First-principles data

- cubic Cu(111)/cubic GaP(111)B: r2SCAN+rVV10 (remark: this method failed a lab check: work of separation) work of interfacial separation 2.18 J/m^2
- Pm-3m TiIr3(110) on P63mc AlN(11-20): r2SCAN+rVV10 d$_{min}$ (film–substrate) 2.04 angstrom, interface dipole 0.540 eV